First-principles data

Task: estimate the LAK on r²SCAN geometries result for 3C-SiC (F-43m) with Zn on 1.56% of the C sites (7.6×10²⁰ cm⁻³) (periodic array of neutral dopants, at the undoped r2SCAN lattice, no spin-orbit coupling) (remark: not checked against measurements).
Answer: normalized valence-band group velocity (to the undoped band), corrected for dopant-superlattice folding, at the one-hole-per-dopant level 0.87, percentage of spectral weight left in the unfolded valence band at the level reached if each dopant contributed one hole 83 %, fraction of valence-band states on Zn at the Fermi energy set by one hole per dopant 0.5 % and fraction of undoped valence-band states on the atom that the dopant replaces, at EF for one hole per dopant 1.1 %